We ran HSE06 ΔSCF on r²SCAN+rVV10 geometries on an Al atom (bonded to 2 C and Cl, and to 2 O of the surface) of intact adsorbed AlMe2Cl on hydroxylated monoclinic ZrO2(-111), with 4.5 bridging OH per nm² (coverage 0.75 per nm²) (remark: its lab check passed, but had no case like this; partly dissociated, with a bond stretched by over 18%; its calibration, in a metal, may not carry over; a bond of the surface opens) and found that its core-level Al 2p3/2 binding energy (from the vacuum level of the adsorbate-free surface, calibrated to one measured line) is 77.70 eV.
When a surface Al atom (bonded to 9 Al, and to C of the adsorbate; level with the adsorbate-free surface's top heavy atom) beside the adsorbed product of the step CCTBA → CO* + C11H10Co2O5* (CCTBA dissociates at its Co-C bond) on bare (111)-oriented aluminum surface (adsorption density 0.91 nm⁻²) is calculated with RPBE ΔSCF on r²SCAN+rVV10 geometries (remark: its lab check passed, but had no case like this; the product may have lower forms), the core-level Al 2p3/2 binding energy (from the Fermi level, calibrated to one measured line) is 72.91 eV and the core-level Al 2p3/2 binding-energy shift (relative to the substrate's own line) is 0.27 eV.
When a surface Al atom (bonded to 3 O, and to N of the adsorbate; 2.2 Å below the adsorbate-free surface's top heavy atom) beside the adsorbed product of the step O-H* + Zr(NMe2)4 → O-Zr(NMe2)3* + HNMe2 on chlorinated (0001) surface of α-Al2O3 carrying 5.1 terminal (singly bonded) Cl and 5.1 bridging OH per nm² (adsorption density 0.73 nm⁻²) is calculated with r²SCAN ΔSCF on r²SCAN+rVV10 geometries (remark: its lab check passed, but had no case like this; its calibration, in a metal, may not carry over; the product may have lower forms), the core-level Al 2p3/2 binding energy (from the vacuum level of the adsorbate-free surface, calibrated to one measured line) is 81.06 eV.
We ran r²SCAN ΔSCF on r²SCAN+rVV10 geometries on a surface Al atom (bonded to 3 N, and to O of the adsorbate; 1.8 Å below the adsorbate-free surface's top heavy atom) beside intact adsorbed H2O on AlN(0001) surface with three F atoms per four surface Al atoms (adsorption density 1.00 nm⁻²) (remark: its lab check passed, but had no case like this; the slab has an unscreened polarization field; the slab's own field lowers the top's lines by roughly 0.55 eV against the substrate's; its calibration, in a metal, may not carry over; a bond of the surface opens) and found that its core-level Al 2p3/2 binding energy (from the vacuum level of the adsorbate-free surface, calibrated to one measured line) is 80.33 eV.
We ran PBEsol ΔSCF on r²SCAN+rVV10 geometries on an Al atom (bonded to 3 C, and to 3 W of the surface) of intact adsorbed AlEt3 on bare (110)-oriented tungsten surface (adsorption density 0.88 nm⁻²) (remark: its lab check passed, but had no case like this; its calibration, in a metal, may not carry over; at best metastable, as a reacted form is lower) and found that its core-level Al 2p3/2 binding energy (from the Fermi level, calibrated to one measured line) is 72.36 eV.